{"formula": "β-Si3N4 (0001) slab with 6.0 surface NH2 and 6.0 surface NH per square nanometer", "case": "etch step (*N)2(*NH)Si(NH2) + HF(g) → (*N)2SiF(NH2)···*NH2 (HF adding across the Si-N back bond (to *NH)), 1.50 nm² supercell", "xc": "r2SCAN+rVV10", "zero-point correction to the adsorption energy before reaction [eV]": 0.08, "zero-point correction to the reaction energy (from the separated reactants to the product) [eV]": 0.15}
{"formula": "(10-10) face of AlN with all outermost Al singly NH2-terminated and all outermost N singly H-terminated", "case": "reaction N-AlMe2* + N → N-AlMe(CH2)* + NH (hydrogen abstraction by a radical; following N-H* + AlMe3 → N-AlMe2* + CH4; the grafted Al is bonded to one N and one NH2 of the surface), cell area 0.93 nm²", "xc": "r2SCAN+rVV10", "remark": "no other adsorption site was searched", "zero-point correction to the adsorption energy before reaction [eV]": 0.01}
{"formula": "fluorinated m-HfO2(-111) with 18.3 F/nm²", "case": "ligand transfer F* + HCl → Cl* + HF, which hands Cl to a top Hf atom (originally bonded to 5 F and 3 O), 1.31 nm² supercell", "xc": "r2SCAN+rVV10", "remark": "the starting site has a lower form; the surface is metastable, as it has a lower form", "zero-point correction to the adsorption energy before reaction [eV]": 0.06}
{"formula": "α-cristobalite SiO2(101) with single silanols (one OH per surface Si) at 4.9 per nm²", "case": "reaction O-SiH2(NEt2)* + NH3 → O-SiH2(NH2)* + HNEt2 (co-reactant's ligand exchange; following O-H* + SiH2(NEt2)2 → O-SiH2(NEt2)* + HNEt2; the grafted Si is bonded to one O of the surface), 1.63 nm² supercell", "xc": "r2SCAN+rVV10", "zero-point correction to the adsorption energy before reaction [eV]": 0.09, "zero-point correction to the reaction energy (from the separated reactants to the separated products) [eV]": 0.07}
{"formula": "otherwise hydrogen-covered silicon (001)-(2×1) surface with SB steps in the nonrebonded configuration", "case": "reaction GeCl2(g) → GeCl2* (addition to dangling bonds; the Ge atom bridges the two sites) at two neighbouring atoms of a step's edge (bare Si and bare Si), 4.73 nm² supercell", "xc": "r2SCAN+rVV10", "remark": "one of the step's bonds has already formed", "zero-point correction to the adsorption energy before reaction [eV]": 0.03}
{"formula": "H-covered 4H-SiC(0001) with bilayer steps, apart from the reacting sites", "case": "reaction SiH2Cl2(g) → SiH2Cl* + Cl* (dissociative adsorption) at two neighbouring atoms of a step's edge (bare C and bare C), 2.62 nm² supercell", "xc": "r2SCAN+rVV10", "zero-point correction to the adsorption energy before reaction [eV]": 0.01, "zero-point correction to the reaction energy (from the separated reactants to the product) [eV]": 0.08}
{"formula": "clean Si(001)-(2×1)", "case": "reaction BH3(g) → BH2* + H* (dissociative adsorption; BH2 goes to the Ge atom and H to the Si atom) at neighbouring atoms of two dimers in one row (bare Si and bare Ge), 2.36 nm² supercell", "xc": "r2SCAN+rVV10", "zero-point correction to the adsorption energy before reaction [eV]": 0.10, "zero-point correction to the reaction energy (from the separated reactants to the product) [eV]": 0.07}
{"formula": "clean m-ZrO2(-111)", "case": "ligand transfer O* + SF4 → O-SF3* + F*, which hands F to a top Zr atom (originally bonded to 6 O), 1.33 nm² supercell", "xc": "r2SCAN+rVV10", "zero-point correction to the adsorption energy before reaction [eV]": 0.02, "zero-point correction to the reaction energy (from the separated reactants to the product) [eV]": 0.02}
{"formula": "Ge(100)-(2×1):Cl with one Cl per dimer atom", "case": "etch step (*Ge)2(*GeCl)GeCl + NH3(g) → (*Ge)2(*GeCl)Ge(NH2) + HCl(g) (NH3 replacing Cl), cell area 1.28 nm²", "xc": "r2SCAN+rVV10", "zero-point correction to the adsorption energy before reaction [eV]": 0.13, "zero-point correction to the reaction energy (from the separated reactants to the separated products) [eV]": -0.09}
{"formula": "amorphous InGaZnO4 with 6.9 OH groups per square nanometer", "case": "reaction O-SiHCl2* + H2O → O-SiHCl(OH)* + HCl (co-reactant's ligand exchange; following O-H* + SiHCl3 → O-SiHCl2* + HCl; the grafted Si is bonded to one O of the surface), 1.16 nm² supercell", "xc": "r2SCAN+rVV10", "remark": "one patch of a glass that a learned potential made", "zero-point correction to the adsorption energy before reaction [eV]": 0.13, "zero-point correction to the reaction energy (from the separated reactants to the separated products) [eV]": -0.05}